{"compound": "Y2TaS5", "space_group": "P21/m", "method": "r2SCAN+rVV10", "E_f [eV per atom]": -1.89}
{"compound": "lithium beryllium chloride (Li2BeCl4)", "space_group": "Pmn2_1", "method": "r2SCAN0", "E_f [eV per atom]": -1.90, "lab value": "Li2BeCl4 (phase not stated): formation enthalpy -1320 kJ/mol (298 K)"}
{"compound": "zinc hafnium sulfide (Zn3HfS5)", "space_group": "P3m1", "method": "r2SCAN+rVV10", "E_f [eV per atom]": -1.16}
{"compound": "thallium actinium telluride (TlAcTe2)", "space_group": "Fm-3m", "method": "r2SCAN+rVV10", "E_f [eV per atom]": -1.26}
{"compound": "ZnAlSnSb3", "space_group": "P3m1", "method": "r2SCAN+rVV10", "E_f [eV per atom]": -0.07}
{"compound": "V3Si2O5(OH)4", "space_group": "P31m", "method": "r2SCAN+U", "E_f [eV per atom]": -2.15}
{"compound": "yttrium scandium nitride (YSc4N5)", "space_group": "P4/nmm", "method": "r2SCAN meta-GGA", "E_f [eV per atom]": -2.09}
{"compound": "Ti-V-Al compound Ti2VAl", "space_group": "Fm-3m", "method": "r2SCAN meta-GGA", "E_f [eV per atom]": -0.27}
{"compound": "manganese rhodium antimonide (MnRh3Sb4)", "space_group": "P6_3/mmc", "method": "r2SCAN+rVV10", "E_f [eV per atom]": -0.38}
{"compound": "palladium sulfide (Pd2S)", "space_group": "I-43d", "method": "r2SCAN+rVV10", "E_f [eV per atom]": -0.29}
{"compound": "yttrium boride (Y3B)", "space_group": "R-3m", "method": "r2SCAN meta-GGA", "E_f [eV per atom]": -0.17}
{"compound": "GeSiSe4", "space_group": "Pc", "method": "r2SCAN+rVV10", "E_f [eV per atom]": -0.38}